DFT results

Compound  Space group  Functional  Result
hexagonal Ca3AgAl3Sn2  P-62m  r²SCAN  density of states at the Fermi level 0.22 per eV per atom
orthorhombic Cu8GaGe2  Immm  r²SCAN  imaginary part of the interband dielectric function at 0.5 eV 90; imaginary part of the interband dielectric function at 0.75 eV 64; imaginary part of the interband dielectric function at 1 eV 46; imaginary part of the interband dielectric function at 1.25 eV 26; imaginary part of the interband dielectric function at 1.5 eV 14; imaginary part of the interband dielectric function at 2 eV 7.5
orthorhombic La3CuAu2  Cmmm  r²SCAN  5d-projected local density of states at the Fermi level per eV per lanthanum atom 0.93; 4f-projected local density of states at the Fermi level per eV per lanthanum atom 0.13; 3d-projected local density of states at the Fermi level per eV per copper atom 0.11; 5d-projected local density of states at the Fermi level per eV per gold atom 0.098
cubic U2Co21B6  Fm-3m  r²SCAN  single-crystal elastic constant C11 352 GPa; single-crystal elastic constant C12 177 GPa; single-crystal elastic constant C44 87.9 GPa
orthorhombic Ir2CuZn3  Cmmm  r²SCAN  Fermi-level DOS including spin-orbit effects 0.16 per eV per atom; spin-orbit-corrected cohesive energy E_coh 3.72 eV per atom
tetragonal CaFeCoAs2  I-4m2  HSE06  calculated VBM–CBM gap 0.00 eV
KAlVF6  Imma  HSE06  calculated VBM–CBM gap 3.53 eV
monoclinic ordered Rb0.5Li1.5Se  C2/m  r²SCAN  Rb-site Vzz -2.63 ×10²¹ V/m²; electric field gradient asymmetry η at the rubidium nucleus 0.84; Rb NQCC (absolute value) 8.47 MHz; highest nuclear quadrupole resonance frequency of rubidium 4.71 MHz
monoclinic BaLu6Ge7O24  P21/m  r²SCAN  energy separation between the two highest valence bands 0.00 eV
rhombohedral Sc3Pd4Cu  R-3m  r²SCAN  Cu-site Vzz -0.17 ×10²¹ V/m²; electric field gradient asymmetry η at the copper nucleus 0.00; Cu NQCC (absolute value) 0.904 MHz; highest nuclear quadrupole resonance frequency of copper 0.452 MHz
monoclinic dysprosium tantalate (DyTaO4)  C2/c  r²SCAN  conduction-band effective mass at 5° from the c axis 1.1 m0; electron effective mass at 5° from the normal to the bc plane 1.8 m0; electron mass parallel to the b-axis 2.1 m0
NaMnS2  Pmn21  r²SCAN  mean combined spin moment of each Mn atom and the polarization it induces 3.88 μB
rhombohedral Sr2Ag16In  R3m  r²SCAN  avg. Bader vol. (Sr) 20.0 Å3; avg. Bader vol. (Ag) 20.3 Å3; avg. Bader vol. (In) 21.2 Å3
hexagonal TiNbSnB  P-6m2  r²SCAN  450 nm reflectance 51 %; 550 nm reflectance 50 %; 633 nm reflectance 48 %; 650 nm reflectance 47 %
tetragonal Zr2Cu2Au  P4/mbm  r²SCAN  CIELAB lightness L* 74; a* 5; b* 0.00; colour coordinate C* (CIELAB) 5
TbCrO4  I4122  r²SCAN+U  Cr-site Vzz 10.5 ×10²¹ V/m²; electric field gradient asymmetry η at the chromium nucleus 0.20; Cr NQCC (absolute value) 37.9 MHz; highest nuclear quadrupole resonance frequency of chromium 19.1 MHz; O-site Vzz -4.29 ×10²¹ V/m²; electric field gradient asymmetry η at the oxygen nucleus 0.96